HSE06 on r2SCAN geometries gives an O atom (bonded to 3 In and 1 Ga; 3.48 Å from the defect) at an O vacancy (charge 0; the missing O was bonded to 1 In, 1 Ga and 1 Zn; nearest metals Zn at 1.7 Å, Ga at 1.7 Å, In at 2.5 Å, Ga at 2.6 Å and In at 2.9 Å) in a-InGaZnO4 (remark: such values missed their lab check; a learned potential made the glass; includes a lasting rearrangement of the glass; the sign means little, as η is near 1) a nuclear quadrupole coupling constant C_Q of ¹⁷O of -2.50 MHz.

HSE06 on r2SCAN geometries gives an O atom (bonded to 2 In and 2 Zn; 3.48 Å from the defect) at interstitial H (charge -1; as a hydroxyl; nearest metals In at 2.4 Å, In at 2.6 Å, In at 2.6 Å, Ga at 2.7 Å and In at 3.0 Å) in amorphous 5:1:3 indium-gallium-zinc oxide (remark: such values missed their lab check; a learned potential made the glass; the structure isn't a minimum in HSE06; it may ionize in a larger cell; metals trap two of the electrons, and in HSE06 such forms are almost never as stable as charge +1) a nuclear quadrupole coupling constant C_Q of ¹⁷O of 3.57 MHz.

r2SCAN gives an O atom (bonded to 2 In, 1 Ga and 1 Zn; 3.95 Å from the defect) at interstitial H (charge -1; as a hydroxyl; nearest metals In at 2.6 Å, In at 2.6 Å, In at 2.7 Å, Ga at 2.8 Å and In at 2.8 Å) in amorphous In-Ga-Zn oxide (In:Ga:Zn = 2:2:1) (remark: such values missed their lab check; a learned potential made the glass; it may ionize in a larger cell; metals trap two of the electrons, and in HSE06 such forms are almost never as stable as charge +1) a nuclear quadrupole coupling constant C_Q of ¹⁷O of -1.52 MHz and an EFG tensor asymmetry of 0.79.

LAK on r2SCAN geometries gives an O atom (bonded to 3 Ga and 1 Zn at 1.87 to 2.03 Å) in amorphous 1:3:6 indium-gallium-zinc oxide (quenched sample no. 2, free of defects) (remark: such values missed their lab check; a learned potential made the glass) a nuclear quadrupole coupling constant C_Q of ¹⁷O of -1.98 MHz.